YNi2B2C in I4/mmm
functional: r2SCAN meta-GGA
ΔHf: -0.6 eV atom⁻¹

YPtGe in Pnma
functional: r2SCAN meta-GGA
ΔHf: -1.2 eV atom⁻¹